r2SCAN predicts that Ca11Cu4In9 in Cmmm, no. 65 has a mean atoms-in-molecules (AIM) basin volume for Ca of 15.3 Å3, a mean atoms-in-molecules (AIM) basin volume for Cu of 25.0 Å3 and a mean atoms-in-molecules (AIM) basin volume for In of 38.2 Å3.
r²SCAN + spin-orbit coupling gives Fe2RhPt in P4/mmm, no. 123 a magnetocrystalline anisotropy energy per unit volume of -4.81 MJ/m³ and a magnetocrystalline anisotropy (MCA) of -0.81 meV per magnetic atom.
r²SCAN + spin-orbit coupling gives Cs2ThCl6 in P-3m1, no. 164 a valence-band spin splitting Δv of 0.00 meV, a linear spin-splitting coefficient for holes of 0.00 eV Å, a spin splitting of the conduction band of 0.00 meV and a spin-splitting parameter α of the conduction band of 0.00 eV Å.
r2SCAN gives La2Ni4GeSi3 in P-4m2, no. 115 a N_5d(EF) of La in states/(eV·La atom) of 0.76, a N_4f(EF) of La in states/(eV·La atom) of 0.083, a N_3d(EF) of Ni in states/(eV·Ni atom) of 0.62, a N_4s(EF) of Ge in states/(eV·Ge atom) of 0.025, a N_4p(EF) of Ge in states/(eV·Ge atom) of 0.28 and a N_3p(EF) of Si in states/(eV·Si atom) of 0.47.
r2SCAN gives Ag3Ga in Imm2, no. 44 an imaginary part of the dielectric constant due to interband transitions at 3 eV of 4.7 and an imaginary part of the dielectric constant due to interband transitions at 5 eV of 4.1.
r²SCAN+U predicts that Ba2CuMgCr2F14 in C2/c, no. 15 has a computed band-gap energy of 2.4 eV.
r2SCAN predicts that Y5Pd2In4 in Pbam, no. 55 has a N_4d(EF) of Y in states/(eV·Y atom) of 0.80, a N_4d(EF) of Pd in states/(eV·Pd atom) of 0.11, a N_5s(EF) of In in states/(eV·In atom) of 0.029 and a N_5p(EF) of In in states/(eV·In atom) of 0.36.
r2SCAN predicts that hexagonal Fe2P has a mean atoms-in-molecules (AIM) basin volume for Fe of 9.7 Å3 and a mean atoms-in-molecules (AIM) basin volume for P of 13.5 Å3.
r²SCAN+U gives MgCoF5 in P21/c, no. 14 an electric field gradient (EFG) Vzz at magnesium nuclei of 1.61 ×10²¹ V/m², a (Vxx − Vyy)/Vzz at the Mg site of 0.77, a magnitude of the Mg quadrupole coupling constant of 7.76 MHz, a highest-frequency Mg NQR line of 2.13 MHz, an electric field gradient (EFG) Vzz at cobalt nuclei of 20.5 ×10²¹ V/m² and a (Vxx − Vyy)/Vzz at the Co site of 0.60.
r2SCAN predicts that MnMoN2 in Pbcm, no. 57 has a mean-field ordering temperature of 878 K, a Curie-Weiss temperature θCW of -1530 K, a magnon bandwidth of 106 meV, a highest magnon speed of 31 km s⁻¹ and a minimum spin-wave velocity of 14 km s⁻¹.
r2SCAN predicts that Ca3PtGa3Ge2 in P-62m, no. 189 has a 5d-projected electron count per Pt site in the occupied bands of 9.0, a Pt 5d-band center vs. EF (occupied states) of -3.27 eV, a 4s-projected electron count per Ga site in the occupied bands of 1.2, a Ga 4s-band center vs. EF (occupied states) of -6.35 eV, a 4p-projected electron count per Ga site in the occupied bands of 2.4 and a Ga 4p-band center vs. EF (occupied states) of -3.11 eV.
r2SCAN predicts that Nb3CuAl3Si2 in P-62m, no. 189 has a minimum Cu–Al interatomic distance of 2.43 Å, a minimum Al–Si interatomic distance of 2.51 Å and a minimum Nb–Si interatomic distance of 2.67 Å.
r2SCAN gives Nb2PtZn3 in P63/mmc, no. 194 a shear modulus of 89.6 GPa, an elastic modulus (E) of 231 GPa, a Poisson's ratio of 0.29, a ρ of 10.6 g/cm3, a bulk modulus (K) of 183 GPa and an elastic anisotropy index Aᵁ of 0.02.
r2SCAN predicts that Ca5ZnPb3 in P63/mcm, no. 193 has a σ_abs/V for a small spherical nanoparticle in water at λ = 400–700 nm of 21 μm²/μm³ and a σ_abs/V for a small spherical nanoparticle in water at λ = 700–1350 nm of 5.8 μm²/μm³.
r2SCAN gives Ag2Ga3 in C2/c, no. 15 an imaginary part of the dielectric constant due to interband transitions at 0.5 eV of 109, an imaginary part of the dielectric constant due to interband transitions at 0.75 eV of 84, an imaginary part of the dielectric constant due to interband transitions at 1 eV of 59, an imaginary part of the dielectric constant due to interband transitions at 1.25 eV of 53, an imaginary part of the dielectric constant due to interband transitions at 1.5 eV of 44 and an imaginary part of the dielectric constant due to interband transitions at 2 eV of 25.
r²SCAN+U gives Mn3W(PO4)6 in R3, no. 146 a shear modulus of 57.1 GPa, an elastic modulus (E) of 136 GPa, a Poisson's ratio of 0.19, a ρ of 3.66 g/cm3, a bulk modulus (K) of 72.9 GPa and an elastic anisotropy index Aᵁ of 0.50.